Formula; Symmetry; System; Method; Remark; Substitution energy E_sub [eV]
W2Zr2C3; R3m; substitutional iron on the tungsten site (site 1 of 2), 1 out of 8; DFT (r2SCAN); doubtful: it includes the strain energy of another functional's geometry; 1.08